Calculated properties

1. PbSn₂ZnTe₄ (P2/m, no. 10): hybrid DFT (HSE06) computed band gap 0.00 eV
2. Nb2RuIrO8 (Imm2), +0.5% biaxial strain in the (001) plane: hybrid DFT (HSE06) computed band gap 1.39 eV
3. KInBr₃ (R3, no. 146): r2SCAN0 computed band gap 3.30 eV
4. NiSe₂ (P3̄m1, no. 164): hybrid DFT (HSE06) computed band gap 0.00 eV
5. y-Y₂Si₂O₇, +2% (001) biaxial strain, out-of-plane dimension fixed: DFT (r2SCAN) computed band gap 5.83 eV
6. Ba₂Mg₄CoPt (Amm2, no. 38), Amm2-type order, 44% pairs of dissimilar atoms: hybrid DFT (HSE06) computed band gap 0.00 eV
7. C₄H₁₆Cl₄FeN₂ (P2₁/c, no. 14): HSE06+D3(BJ) computed band gap 3.68 eV
8. C₂H₆Zn (P2₁/c, no. 14): DFT-LDA computed band gap 4.04 eV
9. Ca₂MgNi₄Al₃ (P4̄m2, no. 115): WC computed band gap 0.00 eV
10. Au2CoGeS4 (Pmn21): hybrid DFT (HSE06) (remark: not the ground state) computed band gap 1.36 eV
11. LaFCl₂ (R3m, no. 160), [11̄00] axis strained uniaxially by +1.5%: rev-vdW-DF2 (remark: doubtful: two programs disagree under rev-vdW-DF2) computed band gap 4.29 eV
12. Cs₄Ca₂Cl₄IBr₃ (Amm2, no. 38), [010] axis strained uniaxially by -1%: DFT-LDA computed band gap 4.12 eV